Calculated properties

amorphous In-Ga oxide (In:Ga = 2:1), In atom (bonded to 5 O at 2.04 to 2.45 Å), defect-free, quenched sample 6 by HSE06 on r2SCAN geometries (remark: such values missed their lab check, which had only other elements; a learned potential made the glass) -> ¹¹⁵In C_Q 219 MHz
amorphous Si2N2O with 1.7 NH2, 3.4 OH and 3.4 NH per nm², etch step (*N)(*O)2Si(NH2) + H2O(g) → (*N)(*O)Si(NH2)(OH) + *OH (H2O breaking the Si-O back bond), at the Si that starts bonded to O at 1.63, O at 1.64, N at 1.71 and N at 1.72 Å, whose 1.63 Å bond breaks, 1.18 nm² cell by RPBE//r2SCAN+rVV10 (remark: r2SCAN+rVV10 missed its lab check on barriers; a higher saddle may lie on the way; its edge-sharing tetrahedra may be unusually reactive; one patch of a glass that a learned potential made; one site of one small amorphous model; the surface is metastable, as it has a lower form) -> ΔE‡ relative to the adsorbed reactants 1.65 eV, energy of the transition state with respect to the infinitely separated reactants 1.34 eV, Ea (reverse) 0.55 eV
H at an interstitial site in amorphous In-Ti oxide (In:Ti = 5:1 at. ratio), Δμ = 0 relative to ½H₂, EF = CBM, sample 6 with 155 atoms by DFT-r2SCAN (remark: a learned potential made the glass; not checked against measurements; includes a lasting rearrangement of the glass) -> E_form at the most stable site (OH beside 2 trapped e⁻, q = -1) 0.05 eV
Re/GaS monolayer with one upper-face S monovacancy (one Re atom, no substrate), deposited from above, final relaxed position by r2SCAN+rVV10 -> q_Bader(Re) -0.04 e, Hirshfeld moment on Re 2.85 Bohr magnetons, total magnetic moment 3 Bohr magnetons, d_min(Re–Ga) 2.50 Å
a-SiOCN containing 11 at.% H (Si₄₀O₄₀N₁₈C₁₀H₁₄ cell), reaction Si-C + H2S → Si-SH + H-C of one molecule with one Si-C bond, single bond site chosen for a low-lying transition state (Si–C, 2.03 Å), Si attacked with 1 O, 1 N and 2 C bonded, C leaving with 4 Si bonded at 99°, 115° and 116° to the bond by rev-vdW-DF2 on r2SCAN+rVV10 geometries (remark: not checked against measurements; the glass is a bond-switching model) -> reactant complex energy with respect to the isolated molecule and the empty glass -0.55 eV
gaseous ZrEtCl2, name: dichloro(ethyl)zirconium by G0W0@ωB97X-D3(BJ)//ωB97X-D3(BJ) (remark: not checked against measurements) -> ionization energy of occupied level 1, counted from the highest, degenerate levels grouped 6.9 eV, ionization energy of occupied level 2, counted from the highest, degenerate levels grouped 9.5 eV, ionization energy of occupied level 3, counted from the highest, degenerate levels grouped 11.7 eV, ionization energy of occupied level 4, counted from the highest, degenerate levels grouped 11.9 eV, ionization energy of occupied level 5, counted from the highest, degenerate levels grouped 12.4 eV, ionization energy of occupied level 6, counted from the highest, degenerate levels grouped 12.9 eV
antipolar orthorhombic (Pbca) Hf0.5Zr0.5O2 with Ba on 3.12% of the cation sites and compensating vacancies on 1.56% of the O sites, clamped to the polar phase's (001) plane at -3% biaxial strain, in its own lowest orientation, one quasi-random Zr16Hf15BaO63 cell by r2SCAN+rVV10 -> effective coordination number of oxygen 3.3, mean O bond length 2.130 Å
gaseous MnCp(CO)2(OH2)⁻, doublet, in loosely held pieces, anion of: aquadicarbonyl(cyclopentadienyl)manganese by ωB97X-D3(BJ) -> Mn Hirshfeld charge -0.03 e, Hirshfeld spin population on the Mn atom 1.23
baddeleyite-type hafnia, Lu dopant on a Hf site next to an In dopant on a Hf site, spin magnetic moments of 1 and 0 μB in charge states -1 and -2, respectively, metastable in charge state -1 by DD-r2SCAN (remark: one charge is never the lowest (negative U); the pair isn't bound at some charges; from an extrapolated curve; such values missed their lab check) -> Franck–Condon relaxation energy in charge state -1 after a vertical transition from charge state -2 1.00 eV, Huang–Rhys S of the final charge state -1 after a vertical transition at the geometry of charge state -2 33
otherwise H-covered Si(001)-2×1, reaction GeCl3* + H* → GeCl2* + HCl(g) (elimination from an adsorbed fragment; the group's Cl leaves with the other site's H) at neighbouring atoms of two dimers in one row (Ge-GeCl3 and Ge-H), 2.36 nm² cell by RPBE//r2SCAN+rVV10 (remark: not checked against measurements; its electronic state is in doubt; the path's product lies well above the lowest) -> back-reaction barrier from the surface-bound products -0.07 eV
amorphous In-Ga-Zn oxide (In:Ga:Zn = 3:1:1), O atom (bonded to 1 In and 3 Ga at 1.91 to 2.33 Å), defect-free, quenched sample 8 by DFT-r2SCAN (remark: such values missed their lab check; a learned potential made the glass) -> nuclear quadrupole coupling constant C_Q of ¹⁷O 3.33 MHz, quadrupole asymmetry parameter η 0.08
4H-silicon carbide (space group P6₃mc), C vacancy next to a Sc dopant on a Si site, hk configuration, C(h) and Si(k) sites, total magnetic moment 1 μ_B for q = 0 and 0 μ_B for q = -1 by DFT-r2SCAN (remark: the spin is unsure; such values missed their lab check) -> free-to-bound emission linewidth at 0 K (electron capture in charge state 0) 0.35 eV, emission FWHM at 0 K for hole capture in charge state -1 0.38 eV
W dopant at the coincidence-site-lattice interface between Cu(111) and two stacked graphene sheets, one solute in every 0.66 nm², 12:13 surface cells coincident, 16.1° twist, graphene lattice strained by -1.5% and -1.5% by rev-vdW-DF2 (remark: the same calculation in r2SCAN missed its lab check; an idealized interface, with no sites tried inside the graphene) -> Rice-Wang change in cleavage work per impurity atom (negative when embrittling), impurity left on the Cu side of the cleaved interface 0.00 eV
a-InGaZnO (In:Ga:Zn = 2:1:3), O atom (bonded to 4 In; 2.99 Å from the defect) at interstitial H (charge +1; as a hydroxyl; nearest metals Zn at 2.5 Å, Zn at 2.5 Å, Zn at 2.6 Å, In at 2.7 Å and In at 3.2 Å) by DFT-r2SCAN (remark: such values missed their lab check; a learned potential made the glass; includes a lasting rearrangement of the glass) -> nuclear quadrupole coupling constant C_Q of ¹⁷O 2.68 MHz, quadrupole asymmetry parameter η 0.14
MgZnO₂, Pmc2₁ phase, with 12.5% of Mg replaced by Ga (2.6 × 10^21 cm^-3), non-SOC calculation, ordered alloy host at its undoped r2SCAN lattice constants, periodic neutral impurity array by TASK on r2SCAN geometries (remark: not checked against measurements) -> free-electron-to-donor ratio n/ND 1
initially bare cubic TaN(100), then modified (N replaced by 3 Cl: 2.6 per nm²), recoil ejection of Cl from the surface, T = 0 K, cell area A = 0.77 nm², outward recoil ⊥ surface, outermost Cl bound to 1 surface Ta by r2SCAN molecular dynamics (remark: not checked against measurements; r2SCAN probably overstates the slab's magnetism; from the kinematics of one elastic head-on hit from behind, so not a sputtering threshold) -> minimum He ion energy needed to transfer the threshold recoil energy 11.9 eV, minimum Ne ion energy needed to transfer the threshold recoil energy 4.71 eV, minimum Ar ion energy needed to transfer the threshold recoil energy 4.37 eV, minimum Kr ion energy needed to transfer the threshold recoil energy 5.21 eV, minimum Xe ion energy needed to transfer the threshold recoil energy 6.50 eV, electron energy at which the maximum energy transfer T_max equals the threshold recoil energy 66.1 keV
dissociation of adsorbed CHCHCCHCHCHCO into adsorbed CHCHCCHCHCHC and O on Rh(100) by harmonic transition-state theory on optB88-vdW//rev-vdW-DF2 (remark: the same calculation in rev-vdW-DF2 missed its lab check on barriers) -> lg(k_fwd/s⁻¹) at 200 °C -2.3, lg(k_fwd/s⁻¹) at 300 °C 0.3, lg(k_fwd/s⁻¹) at 400 °C 2.2, log10 of the site-normalized backward rate constant in s⁻¹ at unit coverages, 300 °C 2.1
perovskite cell of 8 BaTiO₃ units with co-substitution of 1 Ba by Ca and 1 Ti by Zr, single SQS cell, stress σ = 0, SG R3m, pseudocubic setting with a ≤ b ≤ c by PBEsol on r2SCAN+rVV10 geometries (remark: not checked against measurements) -> site-averaged aa component of the Ti Born effective charge tensor 6.01 e, average Born effective charge of Ti along the b axis 6.01 e, average Born effective charge of Ti along the c axis 6.01 e, site-averaged aa component of the Zr Born effective charge tensor 6.67 e, average Born effective charge of Zr along the b axis 6.67 e, average Born effective charge of Zr along the c axis 6.67 e
a single Co adatom on two layers of pseudomorphic Ni on Ru(0001) by DFT-PBEsol (remark: it's partly embedded in the top layer; the added element's arrangement is assumed) -> place-exchange energy with a surface atom -0.006 eV
m-zirconium dioxide, H interstitial next to a Sc dopant on a Zr site, charge 0, atom: O with 1 H at 0.99 Å, 1 Sc at 2.19 Å, 2 Zr at 2.19 to 2.27 Å and 1 O at 2.60 Å, 1.0 Å from the defect by HSE06 ΔSCF on r2SCAN geometries (remark: such values missed their lab check) -> ΔEB(O 1s) relative to the same site in the perfect lattice 1.91 eV, O 1s core-level binding energy shift relative to the average over O sites in the perfect crystal 1.66 eV
clean Mo(110) surface, band of the C-C stretch of CH3 bonded to C (mixed with the rock of CH3 bonded to C; skeletal bend at S bonded to C and three Mo; one mode per cell) at the reacting site after the step EtSH → SEt* + H* (EtSH dissociates at a bond to H), 1.1 nm² per periodic cell by DFT-PBEsol (remark: not checked against measurements; the product may have lower forms) -> infrared intensity I⊥ (per cell, field perpendicular to the surface plane) 0.6 km/mol
α-cristobalite SiO₂(101) slab terminated by 4.9 single Si–OH groups per nm² of surface, etch step (*O)SiCl3 + Cl2(g) → *OCl + SiCl4(g) (Cl2 breaking the last Si-O back bond; once the site has reacted with 2 HCl), A_cell = 1.63 nm² by r2SCAN+rVV10 -> newly formed O–Cl bond distance in the product state 1.69 Å
ligand redistribution HfH₃(CH₃O)(g) + AlH₃(g) → HfH₄(g) + AlH₂(CH₃O)(g) by r2SCAN-D4//ωB97X-D3(BJ) (remark: not checked against measurements; the saddle lies below the separated products) -> activation enthalpy at 298 K relative to the separated reactants on the singlet surface -58.4 kJ/mol
hydroxyl-terminated α-Al₂O₃(0001) at a bridging OH coverage of 15.3 nm⁻², Fe atom (in C4FeO4; bonded to 4 C, and to O of the surface) of the adsorbed product of the step Fe(CO)5 → Fe(CO)4* + CO, areal coverage of 0.73 per square nanometer by r2SCAN ΔSCF on r2SCAN+rVV10 geometries (remark: not checked against measurements; the product may have lower forms; less sure, as electrons probably drifted into a level that the hole pulls down; less sure for a transition metal in a compound) -> Fe 2p3/2 binding energy shift relative to Fe bonded to 5 C in gas-phase Fe(CO)₅ -2.64 eV, final-state contribution to the Fe 2p3/2 core-level shift relative to Fe bonded to 5 C in gas-phase Fe(CO)₅ -0.87 eV
O vacancy with added 2 H near the interface of SiO2 on the polar faces of 4H-SiC, depth 5.0 Å from interface 1 into amorphous SiO₂, 4H-SiC Si face (0001) by DFT-r2SCAN (remark: one site in one model; a metastable level in HSE06; the passivant doesn't stay bonded at the defect; the same calculation in HSE06 missed its lab check) -> ε(+2/+1) − E_VBM, 4H-SiC 1.47 eV
InGaZnO4 (R3m) with Br on 1.56% of the O sites (7.7×10²⁰ cm⁻³), crystal with Ga and Zn in separate layers, periodic array of neutral dopants, site beside 1 Ga and 3 Zn, at the undoped r2SCAN lattice, no spin-orbit coupling by TASK on r2SCAN geometries (remark: the same calculation in HSE06 missed its lab check) -> computed bandgap shift of the undoped host with the same number of added electrons and a uniform compensating background -0.023 eV, optical band gap widening (undoped host, same electron concentration, jellium background) 0.906 eV, conductivity effective mass of the undoped host with an equal electron concentration in jellium 0.399 mₑ, Drude plasma frequency of the pristine host with the same electron concentration and a uniform compensating background 1.63 eV
bare In₀.₅Ga₀.₅As(110) surface, surface In atom (bonded to 3 As, and to F of the adsorbate; 0.5 Å below the adsorbate-free surface's top heavy atom) beside reacted SF6 (split into F3S (with no bond to the surface), F (on In), F (on As) and F (on Ga)), areal coverage of 0.69 per square nanometer by HSE06 ΔSCF on r2SCAN+rVV10 geometries (remark: its lab check passed, but had no case like this; the alloy is an ordered stand-in; other products may be lower) -> In 3d5/2 binding energy shift relative to the substrate peak 0.37 eV
Co(CO)₃(NO)* → Co(CO)₂(NO)* + CO* on CH₃-precovered (5.1 nm⁻²) Co/Si-terminated CoSi(100), slab cell with a surface area of 1.17 nm² by RPBE//rev-vdW-DF2 (remark: the barrier may be too high, as the path starts above the reactants' lowest state; the layer rearranges into a higher form than its reference, and a lower one may exist; any barrier to entering the layer is left out) -> apparent activation energy relative to the gas-phase reactant 1.13 eV
V_O in a-Sn-Zn-O (Sn:Zn = 1:1) by DFT-r2SCAN (remark: a learned potential made the glass; not checked against measurements; the RPA puts such levels lower in energy; some of its traps are shallow in r2SCAN, and may ionise in a larger cell) -> standard deviation over sites of the Fermi level at which charge states +2 and 0 have equal formation energy 0.37 eV, transition energy E(+2/0), standard deviation over sites, after any downhill jump in each charge state 0.30 eV, std. dev. over sites of the (+2/0) charge-state transition level, both charges at a fixed site 0.24 eV
tetragonal W₂N of β-Mo₂N type, bare (001) surface, ordered monolayer of the thiol C4H10S (R-SH → RS* + ½ H2, R = butyl), grafting density 5.46 molecules/nm², 1 per simulation cell by optB88-vdW on rev-vdW-DF2 geometries (remark: this kind of calculation missed its lab check; such changes were mostly too negative; noisy by about 0.05 eV) -> Φ_coated − Φ_uncoated -0.86 eV
wurtzite AlN (space group P63mc), Ge on Al's site next to O on N's site, charge +1, spin 1/2, about Cs symmetry, nucleus: Al with 1 O at 1.83 Å and 3 N at 1.86 to 1.89 Å, 3.29 Å from the atom with the most spin, mean of 2 alike by PBEsol on HSE06 geometries (remark: this charge is never the stable one; the isotropic part lacks core polarization) -> a_iso(²⁷Al) -3.25 MHz, ²⁷Al dipolar hyperfine coupling b (A∥ = a_iso + 2b) 0.78 MHz
amorphous In-Zn oxide (In:Zn = 5:1), Zn atom (bonded to 5 O; to 4 O without the defect; 3.35 Å from the defect) at an O vacancy holding two H (charge 0; as two H on metals; the missing O was bonded to 3 In; nearest metals In at 1.8 Å, In at 2.2 Å, In at 2.3 Å, In at 3.1 Å and In at 3.3 Å) by HSE06 on r2SCAN geometries (remark: such values missed their lab check; a learned potential made the glass; includes a lasting rearrangement of the glass) -> QCC C_Q for Zn-67 18.7 MHz